First-principles data

monoclinic Co2Nb4NiSe12 in C2/m
functional: DFT-HSE06
calculated band gap: 0.00 eV

La4Ni2InGe4 in C2/m
functional: DFT-r2SCAN
states at the Fermi level per eV per atom of its element (Ge 4p): 0.24

monoclinic AsBaBiPd2 in P21/m
functional: DFT-r2SCAN
permittivity at 633 nm (ε1): -4.7
permittivity at 633 nm (ε2): 9.0

SrAu3Ge in I4mm
functional: DFT-r2SCAN
calculated band gap: 0.00 eV

rhombohedral Au6GaSr in R-3m
functional: DFT-r2SCAN
volume: 21.9 Å³/atom

rhombohedral In4Pd3Pt in R-3m
functional: DFT-r2SCAN
bulk modulus: 139 GPa

trigonal F6KNbRb in P-31c
functional: DFT-r2SCAN
calculated least direct gap: 0.96 eV

Sc6RuAs2 in P-62m
functional: DFT-r2SCAN
field gradient Vzz (Ru): 7.50 ×10²¹ V/m²
field gradient's asymmetry (Ru): 0.23
quadrupole coupling size (Ru): 83.5 MHz
highest NQR line (Ru): 24.8 MHz
field gradient Vzz (As): -0.28 ×10²¹ V/m²
field gradient's asymmetry (As): 0.63

Zn2Mn3O8 in Pmn21
functional: r2SCAN+U
volume: 10.2 Å³/atom

monoclinic Cd2Li3O6Pt in C2/m
functional: DFT-r2SCAN
mean Bader charge (Li): 0.91 e
mean Bader charge (Cd): 1.25 e
mean Bader charge (Pt): 1.70 e
mean Bader charge (O): -1.16 e

rhombohedral Cu3Ga3Mg in R-3
functional: DFT-r2SCAN
unscreened plasma energy of free electrons: 5.61 eV
least unscreened plasma energy over polarisations: 5.29 eV
lowest plasmon: 14.19 eV
sunlight absorbed by an opaque piece: 40 %
daylight through a 10 nm film: 19 %
width of hyperbolic range: 0.00 eV

tetragonal CuPt2Zn5 in I4/mmm
functional: DFT-r2SCAN
width of hyperbolic range: 0.00 eV
mean interband ε2 from 800 to 2500 nm: 23

ScZr3Co2 in Pmc21
functional: DFT-r2SCAN
states at the Fermi level: 0.93 per eV per atom

tetragonal O5Te2Ti2Y2 in I4/mmm
functional: r2SCAN+rVV10
colour CIELAB (L*): 59
colour CIELAB (a*): -3
colour CIELAB (b*): 0.00
colour CIELAB (C*): 3

C16H14FeN6S4 in P-1
functional: DFT-HSE06
calculated band gap: 2.29 eV

tetragonal AlNScY2 in P4/mmm
functional: DFT-r2SCAN
mean Bader charge (Y): 1.49 e
mean Bader charge (Sc): 1.41 e
mean Bader charge (Al): -2.31 e
mean Bader charge (N): -2.08 e